Simulation summary

When the (1 0 0) surface plane of ULi₃O₄ (I4/mmm) (6.7 Å film) is calculated with DFT-PBEsol, the total magnetic moment per atom is 0.12 μB/atom.
When the (001) surface of MoFe2B4 (Immm) (6.3 Å film) is calculated with DFT-PBEsol, the total magnetic moment per atom is 0.46 μB/atom.
We ran r²SCAN+rVV10 on the (0 0 1) surface plane of MnSe₂O₅ (C2/c) (5.1 Å film) and found that its total magnetic moment per atom is 0.62 μB/atom.
When AlCo₄Ti₅ (P4/mmm) is calculated with DFT-PBEsol (remark: doubtful), the total magnetic moment per atom is 0.21 μB/atom.
We ran DFT-r2SCAN on the (1 1 0) surface plane of Fe₄Mo (I4/m) (9.0 Å film) (remark: doubtful) and found that its total magnetic moment per atom is 1.96 μB/atom.
When the (001) surface of FeCo2 (C2/m) (15.8 Å film) is calculated with SOGGA, the total magnetic moment per atom is 2.04 μB/atom.
We ran DFT-PBEsol on ZrTiMnRu (F-43m) and found that its total magnetic moment per atom is 0.06 μB/atom.
We ran MS0 on Mn2SiGe3 (Amm2) (remark: not the ground state) and found that its total magnetic moment per atom is 0.33 μB/atom.
We ran HISS on the (1 0 0) surface plane of Ir₈Fe₃ (C2/m) (8.1 Å film) and found that its total magnetic moment per atom is 1.24 μB/atom.
We ran DFT-PBEsol on CoCu₂Sr₂O₂Se₂ (I4/mmm) and found that its total magnetic moment per atom is 0.24 μB/atom.
We ran DFT-PBEsol on the (1 0 0) surface plane of Ga₂Ti₂Y (I4/mmm) (8.0 Å film) and found that its total magnetic moment per atom is 0.43 μB/atom.
When the (1 1 0) surface plane of ZnPd₂Fe (P4/mmm) (3.9 Å film) is calculated with DFT-PBEsol, the total magnetic moment per atom is 0.83 μB/atom.
When TaTiO₄ (P2/c) is calculated with DFT-HSE06, the total magnetic moment per atom is 0.17 μB/atom.
We ran DFT (LDA) on the (0 1 0) surface plane of CrCu₂Na₂Te₄ (C2/m) (7.9 Å film) and found that its total magnetic moment per atom is 0.33 μB/atom.
When Cd₂Gd (P6/mmm) is calculated with DFT-r2SCAN, the total magnetic moment per atom is 2.59 μB/atom.
When the (10-11) surface plane of kagome iron germanide (10.6 Å film) is calculated with HSE12s, the total magnetic moment per atom is 1.35 μB/atom.
When the (1 1 0) surface plane of Cr₂CoSe₄ (C2/m) (10.2 Å film) is calculated with DFT-HSE06, the total magnetic moment per atom is 1.00 μB/atom.
When RhCoNi2Ag2 (P1) is calculated with HSE12s, the total magnetic moment per atom is 0.86 μB/atom.
We ran DFT (LDA) on the (110) surface of TiMnFePt (F-43m) (8.5 Å film) and found that its total magnetic moment per atom is 1.04 μB/atom.
When MoCs₂OF₅ (I4mm) is calculated with HSEsol, the total magnetic moment per atom is 0.11 μB/atom.
When AlNi₅ (Pmmn) is calculated with HSEsol, the total magnetic moment per atom is 0.50 μB/atom.
We ran AM05 on RuVTe₃ (R-3) and found that its total magnetic moment per atom is 0.29 μB/atom.
When a thin (101)-oriented layer of Mn₂WTa₃ (about 12 Å thick ({310} on the underlying cubic axes)) is calculated with DFT-PBEsol, the total magnetic moment per atom is 0.25 μB/atom.
When Mg2TiAu3 (P4/mmm) is calculated with optB86b-vdW+SOC, the total magnetic moment per atom is 0.15 μB/atom.
When L12 NiFe₃ is calculated with optB86b-vdW, the total magnetic moment per atom is 1.57 μB/atom.
We ran DFT-PBEsol on NiBiO4 (I41md) and found that its total magnetic moment per atom is 0.14 μB/atom.
We ran r²SCAN+rVV10 on the (1 0 0) surface plane of CoIr₂ (C2/m) (4.7 Å film) and found that its total magnetic moment per atom is 0.96 μB/atom.
When Mn2FePtNi4 (Cmmm) is calculated with r²SCAN+rVV10, the total magnetic moment per atom is 1.70 μB/atom.
We ran DFT-HSE06 on Fe₁₃Si₂ (C2/m) and found that its total magnetic moment per atom is 2.30 μB/atom.
We ran DFT-PBEsol on the (0 1 0) surface plane of Zn₆Cu₂Mn (C2/m) (7.6 Å film) (remark: not the ground state) and found that its total magnetic moment per atom is 0.37 μB/atom.
When the (1 1 0) surface plane of InFeZr₂ (P4/mmm) (4.4 Å film) is calculated with DFT (LDA) (remark: doubtful), the total magnetic moment per atom is 0.00 μB/atom.
When NiPd₄ (I4/mmm) is calculated with vdW-DF-cx, the total magnetic moment per atom is 0.33 μB/atom.